Computed values

## Mo(110) (clean surface), C atom (in CH3; bonded to 3 H, and to 3 Mo of the surface) of the adsorbed product of the step NMe2* → NMe* + CH3* (earlier: NMe2 is adsorbed alone), coverage 0.89 per nm²
r2SCAN+rVV10 results
remark: the product may have lower forms
d_min(C–H): 1.11 Å
maximum bond distance r_max(C–H): 1.12 Å
closest C–Mo contact distance to the surface: 2.30 Å
max. C-Mo bond length (adsorbate-substrate): 2.41 Å
z coordinate relative to the highest non-hydrogen atom of the slab without adsorbate: 1.7 Å

## dried a-SiO2 with strained, exposed Si atoms and 1.4 free OH groups per nm², C atom (bonded to 2 H, N and C; one of 4 alike) of intact adsorbed Hf(NEtMe)4, coverage 0.69 per nm²
r2SCAN+rVV10 results
remark: one small patch, and a learned potential made the glass; the surface is metastable, as it has a lower form; at best metastable, as a reacted form is lower
d_min(C–H): 1.09 Å
maximum bond distance r_max(C–H): 1.10 Å
C–N bond length: 1.48 Å
bond length d(C-C): 1.53 Å
z coordinate relative to the highest non-hydrogen atom of the slab without adsorbate: 1.3 Å

## Ir(111) surface with a 1/4 ML (2×2) oxygen overlayer in fcc hollow sites, C atom (bonded to 3 H and N; C-N 1.40 Å; one of 2 alike) of intact adsorbed SiMe2(NMe2)2, coverage 0.98 per nm²
r2SCAN+rVV10 results
d_min(C–H): 1.09 Å
maximum bond distance r_max(C–H): 1.19 Å
z coordinate relative to the highest non-hydrogen atom of the slab without adsorbate: 1.8 Å

## Ru(0001) (clean surface), C atom (in C2H5; bonded to 2 H and C, and to 2 Ru of the surface) of reacted GaEt3 (split into C2H5Ga (on Ru) and 2 × C2H5 (on Ru)), coverage 0.99 per nm²
r2SCAN+rVV10 results
remark: other products may be lower
d_min(C–H): 1.10 Å
maximum bond distance r_max(C–H): 1.15 Å
bond length d(C-C): 1.52 Å
closest C–Ru contact distance to the surface: 2.18 Å
max. C-Ru bond length (adsorbate-substrate): 2.37 Å
z coordinate relative to the highest non-hydrogen atom of the slab without adsorbate: 1.9 Å

## amorphous Al2O3 bearing 7.2 OH groups per square nanometer, C atom (bonded to 3 H and N; one of 4 alike) of intact adsorbed SiH2(NMe2)2, coverage 0.90 per nm²
r2SCAN+rVV10 results
remark: one small patch, and a learned potential made the glass; the surface is metastable, as it has a lower form
d_min(C–H): 1.09 Å
maximum bond distance r_max(C–H): 1.10 Å
C–N bond length: 1.49 Å
z coordinate relative to the highest non-hydrogen atom of the slab without adsorbate: 0.6 Å

## hydroxylated monoclinic HfO2(-111) surface (2.3 terminal OH/nm², 2.3 bridging OH/nm²), C atom (in C4H12HfN2; bonded to 3 H and N; one of 4 alike) of the adsorbed product of the step O-H* + O-Hf(NMe2)3* → (O)2Hf(NMe2)2* + HNMe2 (earlier: Hf(NMe2)4 binds at O-H and loses NMe2 as HNMe2), coverage 0.76 per nm²
r2SCAN+rVV10 results
remark: the product may have lower forms
d_min(C–H): 1.09 Å
maximum bond distance r_max(C–H): 1.10 Å
C–N bond length: 1.45 Å
z coordinate relative to the highest non-hydrogen atom of the slab without adsorbate: 2.4 Å

## amorphous InGaZnO4 with 6.9 OH per nm², C atom (bonded to 3 H and N; one of 2 alike) of intact adsorbed SiH3(NMe2), coverage 0.86 per nm²
r2SCAN+rVV10 results
remark: one small patch, and a learned potential made the glass; the surface is metastable, as it has a lower form; partly dissociated, with a bond stretched by over 18%
d_min(C–H): 1.09 Å
maximum bond distance r_max(C–H): 1.10 Å
C–N bond length: 1.47 Å
z coordinate relative to the highest non-hydrogen atom of the slab without adsorbate: 1.6 Å

## bare RuAl(110), C atom (bonded to 3 H and Pt, and to 2 Ru of the surface) of intact adsorbed Pt(MeCp)Me3, coverage 1.00 per nm²
r2SCAN+rVV10 results
remark: partly dissociated, with a bond stretched by over 18%; at best metastable, as a reacted form is lower
d_min(C–H): 1.10 Å
maximum bond distance r_max(C–H): 1.19 Å
C–Pt bond length: 2.11 Å
closest C–Ru contact distance to the surface: 2.33 Å
max. C-Ru bond length (adsorbate-substrate): 2.54 Å
z coordinate relative to the highest non-hydrogen atom of the slab without adsorbate: 2.2 Å

## bare Si(100) slab with p(2×2) dimer buckling, C atom (bonded to 3 H and Al, and to Si of the surface) of intact adsorbed AlHMe2, coverage 0.85 per nm²
r2SCAN+rVV10 results
remark: at best metastable, as a reacted form is lower
d_min(C–H): 1.10 Å
maximum bond distance r_max(C–H): 1.11 Å
C–Al bond length: 2.18 Å
r(C_ads–Si_surf): 2.03 Å
z coordinate relative to the highest non-hydrogen atom of the slab without adsorbate: 1.5 Å

## gaseous (cyclopentadienyl)trimethoxotitanium (TiCp(OMe)3), C atom (bonded to 3 H and O; one of 3 alike), isolated molecule
r2SCAN+rVV10 results
d_min(C–H): 1.09 Å
maximum bond distance r_max(C–H): 1.10 Å
C–O bond length: 1.39 Å